First-principles data

DFT-PBEsol predicts that RbAuI₂Br in P1̄, no. 2 has a formation energy per atom of -0.89 eV per atom. DFT-r2SCAN gives the (001) surface of rock-salt TiC in Fm-3m (6.4 Å film) a density of electronic states g(E) within roughly 0.2 eV on either side of the Fermi level of 0.168 states/eV per atom. DFT-PBEsol predicts that ordered In₀.₅Al₀.₅Sb in I4̄2d, no. 122 has a cell volume per atom of 31.8 Å³ per atom. revTPSS gives the (001) surface of GeSi3 in Cmcm (7.8 Å film, hydrogen-capped) an ionization energy of 4.77 eV. DFT-PBEsol predicts that a N substitutional on O in Li₂PdO₂ in Immm, no. 71 (6.25% N-doped) has a total spin magnetic moment of the cell of 1 μ_B and a max. atomic spin moment ms of 0.466 μ_B. MACE-MPA-0 (machine-learned potential) predicts that RhCo in C2/m has a formation energy per atom of 0.05 eV per atom. PET-OMAD-S (machine-learned potential) gives a sheet of Ga2TeSe a maximum zone-centre vibrational frequency of the computational cell of 284.8 cm-1. PBE+D3(BJ) gives a sheet of NbW3S4Se4 in R3m (2 layers) (remark: doubtful) a vacuum work function of 5.21 eV. PBE+D3(BJ) gives Ga3Al2P5 in Cm a cell volume per atom of 20.5 Å³ per atom. PET-OMat-S (machine-learned potential) predicts that HfGa2-type TiAl₂(001) surface (18.1 Å thin film) has a specific surface energy of 1.54 J m⁻². r2SCAN+rVV10 gives neutral interstitial H in 2H-MoS₂ in P6₃/mmc, no. 194 (+2.4% biaxial (0001) strain, 24-atom supercell, Mo-rich conditions) (remark: doubtful: it includes the strain energy of another functional's geometry) a defect formation energy of 1.63 eV. PBE+D3(BJ) gives an ultrathin sheet of Bi₂SSeTe in R3m, no. 160 (1 ML) a formation energy per atom of -0.25 eV per atom. PBE+D3(BJ) predicts that Hg₂ZnSeTe₂(100) surface in Imm2, no. 44 (6.6 Å thin film) has an electron affinity of 4.19 eV. DFT-PBE gives Y2NP in R-3m a density of electronic states g(E) within roughly 0.4 eV on either side of the Fermi level of 0.147 states/eV per atom. rev-vdW-DF2 predicts that a sheet of PtS2 in P-3m1 (1 layer) has an electron affinity of 4.68 eV. PET-MAD-S 1.6+D3(BJ) (machine-learned potential) gives Bi4Te5Se in R3m a cell volume per atom of 33.9 Å³ per atom.